When Ac2SeSTe (P3m1) is calculated with LAK (remark: doubtful: it includes the strain energy of another functional's geometry), the energy of mixing from Ac2S2Te and Ac2Se2Te in the P-3m1 structure is 14.30 meV/atom.